A (110)-oriented surface of As2Rb3 in C2/c, no. 15 (12.6 Å film) was studied in r2SCAN, where its electronic DOS in a window of about ±0.2 eV centered on the Fermi energy equals 0.971 states/eV per atom.
Within LDA, a (10-10)-oriented surface of InPd4Sc2Y in R-3m, no. 166 (6.7 Å film) is found to have an electronic DOS in a window of about ±0.2 eV centered on the Fermi energy of 0.747 states/eV per atom.